DFT results

Crystal & Space group & Case & Functional & Result \\
\hline
InScBN$_3$ & P3m1, no. 156 & - & PBEsol & volume 9.7 Å³ per atom \\
NiCe$_2$Si$_3$ & P$\bar{6}$m2, no. 187 & +1.5% uniaxial strain along [11-20] & SevenNet-l3i5 (machine-learned potential) & energy relative to the unstrained cell 1.307 meV/atom; uniaxial stress, positive in tension 1.462 GPa \\
ordered W$_{0.75}$Mo$_{0.25}$S$_{0.25}$Se$_{1.75}$ & P3m1, no. 156 & +2% biaxial strain in the (0001) plane, other dimensions held & optB88-vdW & hole mass (harmonic mean over directions) 0.911 m_e \\
TiScO$_3$ & Pm$\bar{3}$m, no. 221 & at 4 GPa & LDA & calculated band gap 0.00 eV \\
BiSbSe$_3$ & R3m, no. 160 & - & HSE06 & calculated smallest direct gap 0.345 eV \\
AlNb & Cmme, no. 67 & - & PET-OMat-S (machine-learned potential) & formation energy -0.10 eV per atom \\
TaP & I41md & - & PBE & volume 15.9 Å³ per atom \\
ordered Sc$_{0.5}$In$_{0.5}$N & P$\bar{3}$m1, no. 164 & - & PBE & elastic Debye temperature 606.5 K \\